a-InGaZnO₄ obtained at a quenching rate of 3 K ps⁻¹, In atom (bonded to 7 O; 3.68 Å from the defect) at interstitial H (charge -1; as H on metal; nearest metals Zn at 1.8 Å, Zn at 2.0 Å, Ga at 2.0 Å, Ga at 2.8 Å and Zn at 3.1 Å) by r2SCAN (remark: such values missed their lab check, which had only other elements; a learned potential made the glass; usually not the lowest form at this charge) → quadrupole coupling C_Q of ¹¹⁵In 154 MHz, field-gradient asymmetry η 0.84